compound	space group	functional	maximum spin moment within an atomic sphere [Bohr magnetons]
FeGaF5 (iron gallium fluoride)	C2/m	r²SCAN+U	3.41
Ag2CrTi2S6 (silver chromium titanium sulfide)	C2/m	DFT-r2SCAN	2.67
Ba3NiGe2O8	P-3m1	r²SCAN+U	1.75
InCr(BF4)2	C2/m	r²SCAN+U	3.63